Within LAK on r2SCAN geometries, an O atom (bonded to 1 In, 2 Ga and 1 Zn at 1.91 to 2.21 Å) in amorphous InGaZnO<sub>4</sub> with a low mass density of 5.24 g cm⁻³ (defect-free, quenched sample 1) (remark: such values missed their lab check; a learned potential made the glass) is found to have a quadrupole coupling C_Q of ¹⁷O of 3.67 MHz.